DFT results

Ag2Ga2TeSe3 in C2 / AMSET without the carriers' screening of phonons (r2SCAN's bands fitted to HSE06's, with spin-orbit coupling) / mobility with 10¹⁹ electrons per cm³ at 600 K by AMSET: 178 cm²/(V s)
mercury cadmium telluride HgCd4Te5 in No. 160 / AMSET without the carriers' screening of phonons (r2SCAN's bands fitted to HSE06's, with spin-orbit coupling) / mobility with 10¹⁹ electrons per cm³ at 600 K by AMSET: 197 cm²/(V s)